Calculated properties

formula; system; method; remark; calculated gap of the thin slab with its surface states (at the transition state) [eV]
hydroxylated α-cristobalite SiO2(101) (single silanols, 4.9 OH/nm²); "reaction Ta-O-H* + SiH3(NiPr2) → Ta-O-SiH3* + HNiPr2 (next cycle's ligand exchange; following O-H* + TaCl5 → O-TaCl4* + HCl and then O-TaCl4* + H2O → O-TaCl3(OH)* + HCl and then O-TaCl3(OH)* + H2O → O-TaCl2(OH)2* + HCl and then O-TaCl2(OH)2* + H2O → O-TaCl(OH)3* + HCl and then O-TaCl(OH)3* + H2O → O-Ta(OH)4* + HCl; the grafted Ta is bonded to one O and one OH of the surface), simulation box cross-sectional area: 1.63 nm2"; HSE06-D3(BJ)//r²SCAN+rVV10; the saddle covers only a later part of the step; 6.70